Computed values

[SevenNet-0 (machine-learned potential)] CdPbSeTe (No. 160), +1.5% uniaxial strain along [11-20]: V/N = 29.2 Å^3/atom